Compound & Symmetry & System & Functional & Substitutional energy [eV] \\
\hline
orthorhombic Ba2Au4AgZn3 & C222 & Sr atom occupying a Ba lattice site (Sr_Ba), site fraction 1/6 & DFT (PBEsol) & 0.01 \\